DFT results

Compound & Symmetry & System & Functional & Result \\
\hline
Ge1 Si2 & P1̄, #2 & substitutional As impurity at the Ge site (As_Ge) (next to 1 Ge and 3 Si), site fraction 1/8 & r²SCAN & lattice constant a 3.902 Å; lattice constant b 6.748 Å; lattice constant c 10.26 Å; mean distance from the doped site to its 4 nearest neighbours 2.449 Å; change in volume per atom -0.232 % \\
Hf1 O4 Sn1 & I4₁md, #109 & - & r²SCAN & lattice constant a 6.779 Å; lattice constant c 6.429 Å; density 8.122 g/cm³; mean distance to the nearest neighbour 2.066 Å; shortest distance between two atoms 2.065 Å \\
Ga1 O6 Sr2 V1 & Fm3̄m, #225 & substitutional F impurity at the O site (F_O), site fraction 1/24 & GGA-PBE & lattice constant a 7.791 Å; mean distance from the doped site to its 2 nearest neighbours 2.086 Å; change in volume per atom 0.749 % \\
Hf2CH & R-3m & - & GGA-PBEsol & lattice constant a 3.270 Å; lattice constant c 15.45 Å \\